Calculated properties

compound; case; functional; shortest bond length N-Ti [Å]; longest bond length N-Ti [Å]; bond length N-Al (to the adsorbate) [Å]
clean TiN(100); "surface N atom (bonded to 5 Ti, and to Al of the adsorbate; 0.1 Å above the adsorbate-free surface's top heavy atom) beside intact adsorbed AlMe2(OiPr), at a coverage of 0.86/nm²"; r²SCAN+rVV10; 2.19; 2.24; 1.92